compound & system & method & remark & result \\
\hline
isolated neutral Rb–Sr atom pair & lowest potential curve found, separated-atom asymptote set to zero & scalar-relativistic PBE0 & not checked against measurements & two-body interaction energy at 1.3 Å separation 71.26 eV; two-body interaction energy at 1.4 Å separation 50.89 eV; two-body interaction energy at 1.5 Å separation 36.81 eV; two-body interaction energy at 1.6 Å separation 26.90 eV; two-body interaction energy at 1.8 Å separation 14.77 eV; two-body interaction energy at 2 Å separation 8.458 eV \\
AlN (wurtzite), Mg content 25% and Ta content 12.5% of cation sites & (0001) film, +1% epitaxial strain, one Al$_{30}$Mg$_{12}$Ta$_6$N$_{48}$ SQS supercell & r2SCAN+rVV10 & - & ECN(Al) 3.9; average bond length of Al 1.904 Å; ECN(Ta) 3.9; average bond length of Ta 1.952 Å; ECN(Mg) 3.9; average bond length of Mg 2.052 Å \\
vapor-phase abstraction reaction of YCl$_3$ with hydrogen atoms producing YCl$_2$ and HCl & - & ωB97X-D3(BJ) & - & length of the first reactant's yttrium–chlorine bond undergoing reaction 2.43 Å; Mayer bond index for the Y-Cl bond that reacts in the first reactant 1.02; q$_{Hirshfeld}$(Y) in the first reactant 0.87 e \\
amorphous InGaZnO4 (cooled at 270 K/ps) & O atom (bonded to 2 In and 1 Ga at 1.86 to 2.11 Å), defect-free, quenched sample 3 & LAK on r2SCAN geometries & such values missed their lab check; a learned potential made the glass & C_Q(¹⁷O) 4.07 MHz \\
m-HfO$_2$ & Rh incorporated on the Hf sublattice ($\mathrm{Rh_{Hf}}$), total magnetization (μB): 0 for q = -1, 1 for q = -2 & HISS & this method missed its lab check & transition level ε(−1/−2) measured from the VBM 4.66 eV; transition level ε(−1/−2) measured down from the CBM 1.92 eV \\
gaseous InH2(CO) & name: carbonyldihydridoindium & ωB97M-V//ωB97X-D3(BJ) & not checked against measurements & adiabatic ionization energy 6.30 eV \\
C-adsorbed CuAl$_2$(100) (θ phase, Al-terminated, one adatom per supercell) & terminated with the top layer 1.09 Å above the next ((Al)) layer, surface cell area 115 Å² & PBEsol + Boltzmann transport & the same calculation in r2SCAN missed its lab check on pure metals; the bare face reconstructs in this cell; includes a change of the whole surface's reconstruction & degree of diffuse electron scattering, 1 - p (0 when purely specular) 0.671; (ρ$_{film}$ − ρ$_0$)·t/2 for a thick film with two identical surfaces, averaged over current directions 9.48 μΩ cm nm; thickness-normalized surface resistivity contribution, Δρ·t per surface, thick film, [001] current direction 7.87 μΩ cm nm; thickness-normalized surface resistivity contribution, Δρ·t per surface, thick film, [010] current direction 11.07 μΩ cm nm; diffuse-scattering cross-section of a single defect 23.7 Å²; increase in ρt over the clean surface, normalized to 1 defect per nm² 3.35 μΩ cm nm \\
surface reaction MoO$_2$Cl$_2$_ads → MoOCl$_2$_ads + O_ads on Mo(321) with 10.8 × 10¹⁴ cm⁻² of preadsorbed H & supercell area of 1.11 nm² & harmonic transition-state theory on optB88-vdW//rev-vdW-DF2 & the same calculation in rev-vdW-DF2 missed its lab check on clean surfaces' barriers; a pose with a barely broken bond is lower; an adsorbed state may be short-lived; it may split as it lands; the layer rearranges into a higher form than its reference, and a lower one may exist; may be too fast, as any rise to the separated fragments isn't counted & log10 k$_{fwd}$ (s⁻¹) at 200 °C 8.6; log10 k$_{fwd}$ (s⁻¹) at 300 °C 9.5; log10 k$_{fwd}$ (s⁻¹) at 400 °C 10.0 \\